Computed values

When a (010) surface slab of CdNiF₄ (thickness ≈ 10 Å, indexed as {110} in the underlying tetragonal cell, H substituted for the outermost F) is calculated with HSE06 (remark: doubtful), the electron affinity is 3.96 eV.
When the (101) surface plane of tetragonal Al₂TeSe₄ [I4/m] (9.7 Å thick film) is calculated with LDA, the electron affinity is 4.39 eV.
We ran r2SCAN+D3(BJ)-ATM on the (100) surface plane of tetragonal NaAg₂AsO₄ [I-42m] (4.9 Å thick film) and found that its electron affinity is 3.50 eV.
We ran PBEsol on the (11-20) surface of Cs5AuAs2 [R-3m] (9.2 Å film) and found that its electron affinity is 2.00 eV.
We ran HSE12 on a neutral Te vacancy (VTe) (site 3 of 3) in a sheet of Bi₂Te₃ (30-atom simulation cell) and found that its electron affinity is 3.98 eV.
We ran vdW-DF-cx on a two-dimensional structure of rhombohedral Cu₂SnCl₆ [R-3] (2-layer-thick film) and found that its electron affinity is 5.48 eV.
When the (100) surface plane of triclinic Li₅CuO₄ [P-1] (13.2 Å thick film) is calculated with r²SCAN, the electron affinity is 3.15 eV.
We ran PBEsol on the (110) surface plane of monoclinic RbTlS [C2/m] (16.8 Å thick film) and found that its electron affinity is 2.29 eV.